First-principles data

1. rhombohedral AgAl4 [R-3m]: r2SCAN cell volume per atom 16 Å³/atom
2. tetragonal MgHgSn2As4 [I-4]: HSE06 calculated direct band gap 0.46 eV, calculated band gap with SOC 0.34 eV
3. tetragonal CuSi2BAs4 [I-42m]: r2SCAN magnetization M 0.0 Bohr magnetons per atom
4. monoclinic Rb2KCd7TlIn3Sb13 [Cm]: r²SCAN+rVV10 B_0 39 GPa
5. orthorhombic Na3Cu3SeS2 [Pmmn]: r²SCAN+rVV10 magnetization M 0.0 Bohr magnetons per atom
6. orthorhombic AgGaTe2 (silver gallium ditelluride) [Pna2_1], temperature: 900, bands: hse06, carriers: electrons, doping: 19: perturbation theory (r²SCAN) electronic contribution to the dielectric constant as entered in AMSET 9.4
7. monoclinic Sr2Mg2As3 [C2/m]: AMSET (on r²SCAN's bands) electron mobility in the photodiode 33.6 cm2/V·s, μ_h (photodiode) 31.0 cm2/V·s
8. tetragonal Li2PdSi(112) surface [P4_2/mmc]: r2SCAN WF 3.3 eV